Simulation summary

Task: estimate the HSE06 result for Ti on Hf's site in monoclinic HfO2 in P21/c (charge -2, spin 1, about C1 symmetry, nucleus: Hf with 7 O at 2.06 to 2.25 Å, 4.02 Å from the atom with the most spin) (remark: hardly checked against measurements for such a metal; the isotropic part lacks core polarization).
Answer: principal ¹⁷⁷Hf hyperfine value (smallest in size) 2.02 MHz, principal ¹⁷⁷Hf hyperfine value (middle in size) 2.07 MHz and principal ¹⁷⁷Hf hyperfine value (largest in size) 2.60 MHz